Compound  Symmetry  Case  measured  Method  Result
tetragonal GeS2  I-42d  -  GeS2 (amorphous): optical gap 3.2 eV (298 K, approximate)  PBE0@PBE  calculated band gap Eg 4.14 eV
h-WO₃  P6/mmm, no. 191  -  WO3 (yellow, P21/c): formation enthalpy -200.8 kcal/mol, or -2.177 eV/atom (298 K)  PBE  heat of formation -2.09 eV/atom
rhombohedral Pb₃P₂O₈  -  -  -  rev-vdW-DF2  me* 0.57 m_0
InGa4Sb5  R3m  -2% biaxial strain in the (0001) plane  -  PBEsol  energy relative to the unstrained structure 8.498 meV/atom; ⟨σ∥⟩ (tension positive) -2.303 GPa
orthorhombic MgZn₃Se₄  Pmm2, no. 25  -  -  PBE+D3(BJ)  direction-averaged hole mass mh (harmonic mean) 0.297 m_0; G_VRH 21.44 GPa; E_Hill 56.90 GPa; Hill-averaged Poisson ratio 0.327; polycrystalline longitudinal sound velocity 4.253 km s⁻¹
rhombohedral PbSnCl₄  R3̄m, no. 166  -  -  GLLB-SC  me* 0.56 m_0
Al2Ga2NP3  R3m  at 6 GPa  -  PBEsol  cell parameter a 3.626 angstrom; lattice parameter c 35.96 angstrom; ρ_calc 3.654 g/cm3; average nearest-neighbor distance 2.171 angstrom; shortest Ga–X distance (X in the first shell) 1.930 angstrom; longest Ga–X distance (X = first-shell neighbor) 2.302 angstrom
CuTe  F-43m  -  CuTe (orthorhombic, Pmmn): density 7.09 g/cm³ (298 K)  PBEsol  ρ_calc 6.533 g/cm3; average nearest-neighbor distance 2.508 angstrom; cell parameter a 5.792 angstrom; average of the 4 shortest interatomic distances from the Te site 2.508 angstrom
tetragonal TaOsHgZn  P4mm, no. 99  8 GPa  -  PBEsol  N(E) within ~0.2 eV of EF 0.501 states/eV per atom; average Fermi velocity 4.497 10⁵ m/s
tetragonal Ba₂SnTiO₆  P4/mmm, no. 123  4 GPa  -  MS2  direction-averaged hole mass mh (harmonic mean) 1.430 m_0
wurtzite SiGe  -  -  -  HSE06  calculated minimum vertical band gap 1.112 eV
InGaPAs  R3m  +1.5% biaxial strain in the (0001) plane  -  PBE  energy relative to the unstrained structure 4.318 meV/atom; ⟨σ∥⟩ (tension positive) 1.867 GPa